Simulation summary

Q: What does DFT-r2SCAN give for the carbon-magnesium pair (CAl–MgAl) in corundum (aluminum(III) oxide) (charge 0, C1 symmetry, local vibrational mode: the highest of 3, mainly a stretch of O-C) (remark: its lab check passed, but had no case like this)?
A: The isotope shift of the harmonic wavenumber (¹³C in place of ¹²C at the defect's C) is -42.5 cm-1 and the isotope shift of the harmonic wavenumber (¹⁸O in place of ¹⁶O at an O 1.27 Å from the defect's C) is -15.1 cm-1.

Task: estimate the DFT-r2SCAN result for C on Si's site next to interstitial O in diamond cubic Si (Fd-3m) (charge 0, Cs symmetry, local vibrational mode: the 3rd highest of 5).
Answer: isotope shift of the harmonic wavenumber (¹³C in place of ¹²C at the defect's C) -14.2 cm-1 and isotope shift of the harmonic wavenumber (³⁰Si in place of ²⁸Si at a Si 1.61 Å from the defect's O) -2.7 cm-1

Task: estimate the DFT-r2SCAN result for the nitrogen-strontium pair (NO–SrHf) in m-hafnium(IV) oxide (charge +3, at a 3-fold site of O, C1 symmetry, local vibrational mode: the highest of 2, mainly a stretch of O-N) (remark: its lab check passed, but had no case like this).
Answer: isotope shift of the harmonic wavenumber (¹⁵N in place of ¹⁴N at the defect's N) -25.9 cm-1 and isotope shift of the harmonic wavenumber (¹⁸O in place of ¹⁶O at an O 1.25 Å from the defect's N) -26.8 cm-1

Q: What does DFT-r2SCAN give for fluorine at the carbon position (FC) in 4H-carborundum (P63mc) (4H polytype, charge 0, Cs symmetry, local vibrational mode: the only one, mainly a stretch of Si-F, in a phonon gap) (remark: its lab check passed, but had no case like this)?
A: The isotope shift of the harmonic wavenumber (³⁰Si in place of ²⁸Si at a Si 1.65 Å from the defect's F) is -8.4 cm-1.